We ran r2SCAN on the La2WN4 (010) surface (space group Fddd, #70) (t_film = 13.3 Å) and found that its calculated electronic band gap is 1.45 eV.
When the Pd5Cu4 (101) surface (space group I4/mmm, #139) (t_film = 6.7 Å) is calculated with r2SCAN, the DOS near EF (about ±0.2 eV) is 0.817 states/eV per atom.
When a Pd-on-Co substitution (next to 4 Co, 2 Ir and 6 Ni) in IrCo6Ni5 (space group Cmmm, #65) (1 out of 18) is calculated with r2SCAN, the substitution energy is 0.31 eV.
When the Sc5Ru4Pt (101) surface (space group P4/mmm, #123) (t_film = 9.4 Å) is calculated with r2SCAN, the work function is 3.41 eV.
We ran TASK on the (110) surface of MgHgSe2 (space group I-42d) (6.4 Å film) and found that its electron affinity (EA) is 3.35 eV.
We ran r²SCANh on BiSe2 (bismuth diselenide) (space group P-1, #2) and found that its calculated electronic band gap is 1.22 eV.
We ran SevenNet-l3i5 (machine-learned potential) on a neutral Pd vacancy (site 4 of 4) in HfPd9Bi2 (space group P4/mmm, #123) (24-atom simulation cell, with respect to the elemental phases) and found that its formation enthalpy is 1.21 eV.
When the Cu2CdGeS3Te (010) surface (space group Cm, #8) (t_film = 15.8 Å) is calculated with HISS+SOC, the calculated min. direct gap is 2.303 eV.
We ran r2SCAN on a Ru-on-Cu substitution in chalcopyrite copper gallium sulfide (1 out of 10) and found that its total spin magnetic moment of the cell is 3 Bohr magnetons and its maximum atom-resolved spin moment is 1.876 Bohr magnetons.
We ran PET-MAD-S 1.6+D3(BJ) (machine-learned potential) on Sr2MgSb2 (space group Cmc21, #36) and found that its G_Hill is 21.52 GPa, its Young's modulus (Voigt–Reuss–Hill average) is 53.00 GPa, its Poisson's ratio (Voigt–Reuss–Hill average) is 0.232, its isotropic aggregate VP is 3.732 km/s, its S-wave velocity of the polycrystalline material is 2.205 km/s and its θD from elastic constants is 226.2 K.
We ran r2SCAN on Co substituting for Ru in RuB (space group P-6m2) (1 in 18) and found that its DOS near EF (about ±0.4 eV) is 0.301 states/eV per atom.
When RaSnF6 (space group R-3, #148) is calculated with PET-MAD-S 1.6+D3(BJ) (machine-learned potential), the bulk elastic modulus is 46 GPa.